First-principles data

Ti2InN (P63/mmc), (11-20) surface, 4.6 Å film / PBEsol / E_surf 2.0 J m⁻²
CaMg3C6 (Pm, monoclinic) / Hartree-Fock / transverse sound velocity vt of the polycrystalline aggregate 4.306 km s⁻¹ / Debye temperature from elastic wave velocities 589.3 K
RhCo(10-10) surface (P-3m1, trigonal), 6.8 Å slab / SOGGA / total magnetic moment per atom 0.9 Bohr magnetons per atom
MgAgBi, (110) film, about 12 Å thick, with Cu for the outermost Ag / HSE06 / D(E) averaged from about 0.2 eV below to about 0.2 eV above EF 0.080 states/eV per atom
Mo2Ru2CN (Pm, monoclinic), neutral missing Ru atom (V_Ru) (next to 1 C and 2 N), supercell of 36 atoms / AM05 / D(E) averaged from about 0.4 eV below to about 0.4 eV above EF 0.637 states/eV per atom
TaMn2Ge (Fm-3m), (110) surface, 4.2 Å film / HSE06 / D(E) averaged from about 0.2 eV below to about 0.2 eV above EF 0.466 states/eV per atom / spin polarisation of the electronic states near the Fermi level 1.54 % / highest spin moment of any atom 3.834 Bohr magnetons
PtPd4Ni4(110) surface (I4/mmm, tetragonal), 11.3 Å slab / r2SCAN / work function Φ 4.9 eV
Bi4S2SeTe3 (Imm2) / PBEsol / D(E) averaged from about 0.4 eV below to about 0.4 eV above EF 0.466 states/eV per atom
MgHf2Pd9 (P4/mmm), Zn substituting for Pd (site 2 of 4), 1 in 18 / r2SCAN+SOC / D(E) averaged from about 0.4 eV below to about 0.4 eV above EF 0.261 states/eV per atom
CoPt2Ni2Si4 (P3m1, trigonal) / r2SCAN+rVV10 / ΔEf -0.3 eV per atom
Ba2Cu3O5(010) surface (Immm, orthorhombic), 7.9 Å slab / BEEF-vdW / D(E) averaged from about 0.2 eV below to about 0.2 eV above EF 0.465 states/eV per atom
Tc2PdPtO8 (P-1, triclinic) / PBEsol+DMFT / largest local d moment surviving at long times in the paramagnet 1.879 Bohr magnetons / highest instantaneous on-site magnetic moment of the d electrons 2.375 Bohr magnetons
Hf2TaNbC4 (R-3m, rhombohedral), neutral Ta antisite on the Nb site (Ta_Nb), supercell of 32 atoms / r2SCAN / average displacement of first-nearest-neighbor atoms away from the defect site -0.012 Å / maximum host-atom displacement 0.012 Å
CaGa2Al(001) surface (Pnma, orthorhombic), 11.2 Å slab / PBEsol / work function Φ 3.8 eV
SnPb (I-4m2, tetragonal) / r2SCAN / D(E) averaged from about 0.4 eV below to about 0.4 eV above EF 0.512 states/eV per atom / ΔH_mix from the I41/amd end members Sn and Pb 27.10 meV/atom
LaYGa2Al2 (P-3m1, trigonal), neutral missing Al atom (V_Al), 24-atom supercell, elemental reference states / r2SCAN+D3(BJ) / formation energy E_f 1.8 eV
BaLa4 (I4/mmm), (101) surface, 3.7 Å film / r2SCAN / computed band gap 0.0 eV
Sc3ZrN4 (Cmmm, orthorhombic), neutral missing Zr atom (V_Zr), 32-atom supercell, elemental reference states / PBEsol / formation energy E_f 6.3 eV
Hf4Ir4Co4Zn3In (P-43m, cubic) / PBEsol / mean atomic volume 15 Å^3/atom
AcCuTeO6(11-20) surface (P312, trigonal), 10.4 Å slab / r2SCAN / total magnetic moment per atom 0.1 Bohr magnetons per atom
La2Rh4AuAs3 (P-4m2, tetragonal), neutral La antisite on the Rh site (La_Rh) (site 2 of 3), 30-atom supercell, elemental reference states / PBEsol / formation energy E_f 1.2 eV
CdZn4Se4Te(11-20) surface (R3m, rhombohedral), 8.2 Å slab / HSE06 / mean nearest-neighbour (NN) spacing 2.464 Å / z_max − z_min of the slab's atomic positions 7.635 Å / shortest interatomic distance 2.402 Å
FrYPo2 (P63/mmc), neutral H interstitial, 32-atom cell, from the pure elements / HSE06 (remark: doubtful: it includes the strain energy of another functional's geometry) / formation energy E_f 1.6 eV
Ir2Co4Pt (Imm2, orthorhombic) / PBEsol / D(E) averaged from about 0.2 eV below to about 0.2 eV above EF 1.297 states/eV per atom / spin polarisation of the electronic states near the Fermi level -12.75 % / Hill-averaged shear modulus GH 150.5 GPa / isotropic Young's modulus in the Voigt–Reuss–Hill (VRH) scheme 381.6 GPa / highest spin moment of any atom 1.636 Bohr magnetons / Poisson's ratio from the Hill-averaged bulk and shear moduli 0.268